Formula & Space group & System & Method & eQV_zz(Os) [mm/s] & zz component of the Os electric-field-gradient tensor in its principal axis system [×10²¹ V/m²] & Os-site field-gradient asymmetry parameter \\
\hline
Na2OsO7 & P21 & 189Os Mössbauer parameters & r2SCAN & -32.50 & -45.6 & 0.56 \\